Simulation summary

La<sub>2</sub>YHf in Pmmm, orthorhombic
functional: GGA-PBEsol
minimum optical phonon frequency ω<sub>min</sub> at the Γ point (imaginary modes negative): 55.13 cm⁻¹

half-Heusler HfIrSb
functional: r²SCAN
average volume per atom: 20.8 Å³ per atom

Sc<sub>2</sub>SiGeS<sub>6</sub> in R3, rhombohedral
functional: HSE06+D3(BJ)
electron effective mass: 0.89 mₑ

ordered Ba<sub>0.5</sub>Ca<sub>0.5</sub>Te in R3m, rhombohedral
functional: PET-MAD-S 1.6 (machine-learned potential)
κ<sub>l</sub>,avg (300 K): 3.068 W/mK
lattice thermal conductivity κ<sub>⊥</sub> (normal to c) at 300 K: 2.914 W/mK
lattice thermal conductivity parallel to c (300 K): 3.377 W/mK
κ<sub>l</sub>,avg (300 K, no isotope scattering): 3.120 W/mK

BeCd<sub>2</sub>STe<sub>2</sub> in I-4m2, tetragonal
functional: DFT-LDA
formation energy: -0.43 eV/atom

Na<sub>2</sub>In<sub>2</sub>Se<sub>3</sub>Te in C2, monoclinic
functional: MS2
remark: doubtful: it includes the strain energy of another functional's geometry
formation energy: -0.80 eV/atom

W2InGaO8 in Imm2
functional: GGA-PBEsol
remark: without LO-TO splitting
highest-frequency Γ mode without LO–TO splitting: 761 cm⁻¹

Ge<sub>3</sub>C in P3m1, trigonal
functional: GGA-PBEsol
bulk elastic modulus: 94 GPa

Ga5AlN2P4 in P3m1, +1.6% biaxial strain in the (11-20) plane, other dimensions held
functional: r²SCAN
strain energy E<sub>s</sub>: 6.607 meV atom⁻¹
mean in-plane normal stress in the tension-positive convention: 3.724 GPa

Ca<sub>4</sub>Ga<sub>2</sub>Al in R-3m, rhombohedral
functional: BEEF-vdW
calculated E<sub>gap</sub>: 0.00 eV

YGaO<sub>2</sub>Se in P4mm, tetragonal
functional: HSE
remark: without LO-TO splitting
highest-frequency Γ mode without LO–TO splitting: 548 cm⁻¹

GeSn9 in R3m, -1.5% biaxial strain in the (0001) plane
functional: GGA-PBEsol
electronic DOS in a window of about ±0.2 eV centered on the Fermi energy: 0.086 states/eV per atom
strain energy E<sub>s</sub>: 4.544 meV atom⁻¹
mean in-plane normal stress in the tension-positive convention: -1.440 GPa

OsSb2 in Pnnm
functional: r²SCAN
remark: without LO-TO splitting
highest-frequency Γ mode without LO–TO splitting: 233 cm⁻¹

stannite Cu<sub>2</sub>ZnGeTe<sub>4</sub>
functional: PET-MAD-S 1.6 (machine-learned potential)
average volume per atom: 27.3 Å³ per atom

ilmenite-type ZnSiO<sub>3</sub> in R-3, rhombohedral, -2.25% uniaxial strain parallel to [1-100]
functional: rigid-ion Morse (force field)
minimum optical phonon frequency ω<sub>min</sub> at the Γ point (imaginary modes negative): 154.6 cm⁻¹

RbK2TlBr4 in P2/m, #10, +1.2% equibiaxial strain in (001)
functional: r²SCAN
d<sub>max</sub> from Rb to its first coordination shell: 3.422 Å
strain perpendicular to the (001) plane: -1.462 %